Calculated properties

- Sc₃NO₃(010) surface (P2₁/m), 6.3 Å thick layer: HSE12 calculated bandgap energy 4.18 eV
- BaPt₂P₂ (barium platinum phosphide) (I4/mmm), neutral phosphorus-on-platinum antisite (PPt), 25-atom supercell: DFT-LDA average DOS within approximately ±0.4 eV of the Fermi level 0.374 states/eV per atom
- InGa₅TeSe₅ (Cm), sheet, 2L: HSE12s (remark: doubtful) E_vac − E_VBM 5.83 eV
- Ra₂TeF₂ (I4/mmm): PET-MAD-S 1.6 (machine-learned potential) modulus of rigidity (Hill average) 11.50 GPa, Hill-averaged Young's modulus 29.98 GPa, C11 56.51 GPa, C12 8.02 GPa, C13 15.19 GPa, C33 39.57 GPa